First-principles data

Task: estimate the MS2 result for Ge in Ia-3.
Answer: density of states N(E) averaged over approximately EF ± 0.4 eV 0.158 states/eV per atom

Q: What does PBEsol give for Pb2Si4C5Ge in Cm (remark: doubtful: the cells may differ in a second way, such as a distortion that only some of them made, so their differences needn't come from the stated change)?
A: The density of states N(E) averaged over approximately EF ± 0.4 eV is 0.219 states/eV per atom.

Q: What does PBEsol give for Al substituting for Si in HfMoSi in Pnma (25% Al)?
A: The density of states N(E) averaged over approximately EF ± 0.4 eV is 0.361 states/eV per atom.

Task: estimate the rSCAN result for a niobium-on-zirconium substitution (Nb_Zr) (site 1 of 2) in HfZr2N3 in P-3m1 (25% Nb-doped).
Answer: density of states N(E) averaged over approximately EF ± 0.4 eV 0.274 states/eV per atom

Q: What does PBEsol give for a neutral Hf vacancy in HfMoN2 in P-6m2 (32-atom cell)?
A: The density of states N(E) averaged over approximately EF ± 0.4 eV is 0.489 states/eV per atom.

Q: What does TPSS give for Y6GaC2Pb in P4/mmm?
A: The density of states N(E) averaged over approximately EF ± 0.4 eV is 0.289 states/eV per atom.

Q: What does r²SCAN give for a boron-on-silicon substitution (B_Si) (site 2 of 6) in C2Si3 in Cm (16.7% B-doped) (remark: doubtful)?
A: The density of states N(E) averaged over approximately EF ± 0.4 eV is 0.135 states/eV per atom.

When Fe (γ, Fm-3m) is measured, the ordered moment is 0.7 μB (for Fe, neutron diffraction).
Task: estimate the PBE result for Fe in I4/mmm.
Answer: density of states N(E) averaged over approximately EF ± 0.4 eV 1.255 states/eV per atom and largest single-site spin moment (m_max) 1.542 μB

Task: estimate the PBE result for NbTi3O8 in Pmm2.
Answer: density of states N(E) averaged over approximately EF ± 0.4 eV 0.334 states/eV per atom

Q: What does PBEsol give for Sb substituting for Bi in Cu2GaBi in P-6m2 (1 in 8) (remark: doubtful)?
A: The density of states N(E) averaged over approximately EF ± 0.4 eV is 0.304 states/eV per atom.

Task: estimate the PBEsol result for C substituting for N (next to 6 Ti) in ZrTi3Nb2N6 in P4/mmm (4.17% C).
Answer: density of states N(E) averaged over approximately EF ± 0.4 eV 0.410 states/eV per atom

Q: What does LDA give for Cu2NF in P-4m2?
A: The density of states N(E) averaged over approximately EF ± 0.4 eV is 0.366 states/eV per atom.

Q: What does LDA give for a neutral Sb interstitial in Ga2AlBSb4 in R3m (32-atom cell)?
A: The density of states N(E) averaged over approximately EF ± 0.4 eV is 0.132 states/eV per atom.

Q: What does LDA give for a chlorine-on-oxygen substitution (Cl_O) in layered LiTiO2 in R-3m (1 in every 14 substituted)?
A: The density of states N(E) averaged over approximately EF ± 0.4 eV is 0.380 states/eV per atom.

Q: What does r²SCAN give for neutral palladium on the lead site (Pd_Pb) in Y2Pd2Pb in P4/mbm (supercell size: 30 atoms)?
A: The density of states N(E) averaged over approximately EF ± 0.4 eV is 0.500 states/eV per atom.

Q: What does PBE give for a chlorine-on-carbon substitution (Cl_C) in Zr5C2N3 in R-3m (1 in every 8 substituted)?
A: The density of states N(E) averaged over approximately EF ± 0.4 eV is 0.293 states/eV per atom.

Q: What does r²SCAN give for an aluminum-on-platinum substitution (Al_Pt) (site 2 of 3) in PdPtTe2 in Pm (25% Al-doped)?
A: The density of states N(E) averaged over approximately EF ± 0.4 eV is 0.233 states/eV per atom.

Task: estimate the PBE result for neutral molybdenum on the selenium site (Mo_Se) in NbMoS2Se2 in P-6m2 (supercell size: 24 atoms).
Answer: density of states N(E) averaged over approximately EF ± 0.4 eV 0.462 states/eV per atom

Task: estimate the r²SCAN result for Hf2ZrCN2 in P3m1.
Answer: density of states N(E) averaged over approximately EF ± 0.4 eV 0.267 states/eV per atom

Task: estimate the PBEsol result for an arsenic-on-silicon substitution (As_Si) (site 2 of 2) in TaTi3Si4 in Pmmm (25% As-doped).
Answer: density of states N(E) averaged over approximately EF ± 0.4 eV 0.564 states/eV per atom

Task: estimate the PBE result for Ni2Pt4GeSi5 in Pm.
Answer: density of states N(E) averaged over approximately EF ± 0.4 eV 0.255 states/eV per atom and mixing enthalpy with respect to Pm Ni6GeSi5 and Pm Pt6GeSi5 27.20 meV/atom

Q: What does revPBE give for Cu3Al in P4/mmm?
A: The density of states N(E) averaged over approximately EF ± 0.4 eV is 0.295 states/eV per atom.

Task: estimate the r²SCAN result for a vanadium-on-titanium substitution in Ti2CGe MAX phase (1 in every 16 substituted).
Answer: density of states N(E) averaged over approximately EF ± 0.4 eV 0.430 states/eV per atom

Task: estimate the PBE result for Co2Zn11 in I-43m (remark: doubtful).
Answer: density of states N(E) averaged over approximately EF ± 0.4 eV 0.411 states/eV per atom